DFT results

## triclinic Ag2MgSiSe3S in P1, no. 1
r2SCAN results
cell volume per atom: 24.2 Å^3/atom

## Co21Sn2B6 in Fm-3m
PBEsol results
cell volume per atom: 9.8 Å^3/atom